Computed values

- Li7Co5O12 (P-1): r2SCAN+U shifted to the HSE06 gap RI at 589 nm (13° from the c axis) 2.35, n (λ = 589 nm, E at 61° to b) 2.58, RI at 589 nm (vibration direction 30° from a) 2.65
- CsTlGeBr4 (I4mm): r2SCAN+rVV10 shifted to the HSE06 gap real part of the refractive index at 589 nm with the electric field perpendicular to c 2.54, refractive index nc at 589 nm 2.25
- C2H4N6O4 (P-1): r2SCAN+rVV10 shifted to the HSE06 gap RI at 589 nm (vibration direction 14° from a) 1.58, index of refraction at 589 nm almost perpendicular to the ab-plane 1.92, n (λ = 589 nm, E at 39° to b) 2.00
- NaLaSiS4 (P21): r2SCAN shifted to the HSE06 gap index of refraction at 589 nm almost perpendicular to the ab-plane 2.24, nb(589 nm) 2.28, RI at 589 nm (vibration direction 3° from a) 2.33
- Ba4B8TeO19 (Cc): r2SCAN shifted to the HSE06 gap index of refraction at 589 nm almost perpendicular to the ab-plane 1.74, nb(589 nm) 1.77, RI at 589 nm (vibration direction 4° from a) 1.78
- NaH3Se2O6 (P21/c): r2SCAN shifted to the HSE06 gap nb(589 nm) 1.68, RI at 589 nm (vibration direction 14° from a) 1.75, RI at 589 nm (42° from the c axis) 1.81
- KReF8 (P4/nmm): r2SCAN shifted to the HSE06 gap real part of the refractive index at 589 nm with the electric field perpendicular to c 1.74, refractive index nc at 589 nm 1.69
- RbKHgCl4 (P21/m): r2SCAN+rVV10 shifted to the HSE06 gap nb(589 nm) 1.71, RI at 589 nm (vibration direction 13° from a) 1.74, RI at 589 nm (31° from the c axis) 1.74
- Ba2CeUO6 (I4/m): r2SCAN+U shifted to the HSE06 gap real part of the refractive index at 589 nm with the electric field perpendicular to c 1.99, refractive index nc at 589 nm 2.02
- C9H7NS (P212121): r2SCAN+rVV10 shifted to the HSE06 gap refractive index n along [100] at λ = 589 nm 1.96, nb(589 nm) 2.01, refractive index nc at 589 nm 2.04
- paraelectric LiNbO3: r2SCAN shifted to the HSE06 gap real part of the refractive index at 589 nm with the electric field perpendicular to c 2.34, refractive index nc at 589 nm 2.42; vs experiment: LiNbO3 (R3c): refractive index 2.2 (at 1500 nm, in the basal plane), refractive index 2.2 (at 550 nm, along c, 300 K)
- Ac4O4Se3 (Amm2): r2SCAN shifted to the HSE06 gap refractive index n along [100] at λ = 589 nm 4.11, nb(589 nm) 2.28, refractive index nc at 589 nm 2.23
- Li2HgSiTe4 (I-42m): r2SCAN+rVV10 shifted to the HSE06 gap real part of the refractive index at 589 nm with the electric field perpendicular to c 3.40, refractive index nc at 589 nm 3.06
- HfZr3O8 (P-1): r2SCAN shifted to the HSE06 gap n (λ = 589 nm, E at 9° to b) 2.09, RI at 589 nm (4° from the c axis) 2.16, RI at 589 nm (vibration direction 19° from a) 2.17
- CuAuAl2Se4 (I-42m): r2SCAN shifted to the HSE06 gap real part of the refractive index at 589 nm with the electric field perpendicular to c 2.77, refractive index nc at 589 nm 3.02
- C12H8CdI2N2 (C2/c): r2SCAN+rVV10 shifted to the HSE06 gap RI at 589 nm (32° from the c axis) 1.79, nb(589 nm) 2.09, RI at 589 nm (vibration direction 46° from a) 2.30
- Ti2Pd2InSb (I-42d): r2SCAN shifted to the HSE06 gap real part of the refractive index at 589 nm with the electric field perpendicular to c 4.01, refractive index nc at 589 nm 3.76
- C14H10BrNO2 (Cc): r2SCAN+rVV10 shifted to the HSE06 gap index of refraction at 589 nm almost perpendicular to the ab-plane 1.67, nb(589 nm) 1.86, RI at 589 nm (vibration direction 3° from a) 1.97
- CsRbMgBr4 (P21/m): r2SCAN+rVV10 shifted to the HSE06 gap nb(589 nm) 1.70, index of refraction for 589 nm light polarized perpendicular to the bc-plane 1.70, refractive index nc at 589 nm 1.71
- CsCoRe2O8 (C2/m): r2SCAN+U shifted to the HSE06 gap refractive index n for 589 nm light polarised normal to (001) 2.03, nb(589 nm) 2.31, refractive index n along [100] at λ = 589 nm 2.59
- YB3O6 (Ibam): r2SCAN shifted to the HSE06 gap refractive index n along [100] at λ = 589 nm 1.70, nb(589 nm) 1.72, refractive index nc at 589 nm 1.73
- AcNiPuS4 (P-1): r2SCAN shifted to the HSE06 gap n (λ = 589 nm, E at 17° to b) 2.00, RI at 589 nm (10° from the c axis) 3.28, RI at 589 nm (vibration direction 14° from a) 3.98
- C16H14F3NO3 (P-1): r2SCAN+rVV10 shifted to the HSE06 gap RI at 589 nm (vibration direction 51° from a) 1.53, n (λ = 589 nm, E at 40° to b) 1.80, RI at 589 nm (13° from the c axis) 1.82
- C34H18O2 (C2): r2SCAN+rVV10 shifted to the HSE06 gap RI at 589 nm (16° from the c axis) 1.86, nb(589 nm) 2.33, RI at 589 nm (vibration direction 28° from a) 2.35
- PbH2F6 (C2/c): r2SCAN+rVV10 shifted to the HSE06 gap RI at 589 nm (vibration direction 34° from a) 1.60, nb(589 nm) 1.60, RI at 589 nm (18° from the c axis) 1.67
- RbMgH3 (R-3m): r2SCAN shifted to the HSE06 gap real part of the refractive index at 589 nm with the electric field perpendicular to c 1.77, refractive index nc at 589 nm 1.79
- LiAuP2 (Cc): r2SCAN shifted to the HSE06 gap nb(589 nm) 4.23, RI at 589 nm (23° from the c axis) 4.24, RI at 589 nm (vibration direction 55° from a) 4.66
- Ba2ZnTe2F2 (P-4m2): r2SCAN+rVV10 shifted to the HSE06 gap real part of the refractive index at 589 nm with the electric field perpendicular to c 2.54, refractive index nc at 589 nm 2.37
- Li3Y2US6 (C2/m): r2SCAN shifted to the HSE06 gap n (λ = 589 nm, E at 16° to b) 2.08, RI at 589 nm (vibration direction 16° from a) 2.22, index of refraction at 589 nm almost perpendicular to the ab-plane 2.30
- VS2 (Fmm2): r2SCAN+rVV10 shifted to the HSE06 gap refractive index n along [100] at λ = 589 nm 3.82, nb(589 nm) 3.35, refractive index nc at 589 nm 3.89
- Bi2Te2S (P21/m): r2SCAN shifted to the HSE06 gap+SOC RI at 589 nm (vibration direction 3° from a) 3.00, nb(589 nm) 4.20, index of refraction at 589 nm almost perpendicular to the ab-plane 4.77
- Rb2CeAg2S4 (C2/m): r2SCAN+rVV10 shifted to the HSE06 gap index of refraction at 589 nm almost perpendicular to the ab-plane 2.42, nb(589 nm) 2.83, RI at 589 nm (vibration direction 5° from a) 3.23